a (010)-oriented As2 S1 Sc6 surface (space group C2/m) (5.6 Å thick film) was studied in r²SCAN, where its work function equals 3.42 eV.